Simulation summary

formula, space group, case, method, remark, result
PtS8SnZr2, "C2/m, monoclinic", "2D form, 2 monolayers", r2SCAN+D3(BJ), doubtful, mean electron mass 0.47 m_e
C3Hf4N, "Pm-3m, cubic", -, PET-MAD-S 1.6 (machine-learned potential), -, elastic Debye temperature 526.6 K
Cl3Ti, -, "Pb(Ti) center in a sheet, 25% Pb doping", DFT-PBE, doubtful, density of states within about 0.4 eV of the Fermi level 0.448 states/eV per atom; spin polarisation near the Fermi level 88.56 %
beta-SiZr, -, "(110) slab, 10.5 Å thick film", DFT-PBE, doubtful: it includes the strain energy of another functional's geometry, surface energy 2.4 J/m2
Al4Ba, "I4/mmm, tetragonal", "Va(Ba)⁰ center, 45 atoms/cell", DFT (r2SCAN), -, density of states within about 0.4 eV of the Fermi level 0.259 states/eV per atom
GaHfRh, "P-62m, hexagonal", "(10-10) slab, 6.3 Å thick film", DFT-PBE, -, work function 4.1 eV
CGeSeZn, "I2_12_12_1, orthorhombic", "Li(Zn) center, 25% Li doping", DFT-PBE, doubtful, net spin moment of the cell 0.004 μB; largest spin moment on one atom 0.001 μB
MoNbO6V2, "R3, rhombohedral", -, PBE+D2, doubtful, net moment 0.3 μB/atom
InCu3O2, R-3m, -, DFT-PBEsol, -, lattice constant a 5.740 Å; lattice constant c 9.734 Å; density 6.052 g/cm³; mean distance to the nearest neighbour 1.940 Å; shortest distance between two atoms 1.837 Å
S4SnTi, "C2/m, monoclinic", -, PBE+D3(BJ), -, mean spacing of the layers 5.574 Å
O4PaY, "I4_1/amd, tetragonal", "(110) slab, 7.5 Å thick film", DFT (r2SCAN), -, ionization energy 5.1 eV
CdSe, Fm-3m, "(001) surface, 11.3 Å film", PET-OMat-S (machine-learned potential), -, surface energy 0.2 J/m2
ordered WSe1.5S0.5, "Cm, monoclinic", -, DFT (r2SCAN), doubtful: it includes the strain energy of another functional's geometry, energy of formation -0.7 eV/atom
C, Fd-3m, "(110) surface, 3.8 Å film, hydrogen-capped", DFT-PBE, -, distance between the film's outermost nuclei other than H 2.475 Å; shortest distance between two atoms other than H 1.525 Å
ordered AlSb0.25As0.5P0.25, "P-42m, tetragonal", -, PET-OMat-S (machine-learned potential), -, energy of formation -0.4 eV/atom
ordered In0.75Ga0.25Se0.75S0.25, "Cm, monoclinic", -, SevenNet-l3i5+D3(BJ) (machine-learned potential), without LO-TO splitting, top optical phonon 267 cm-1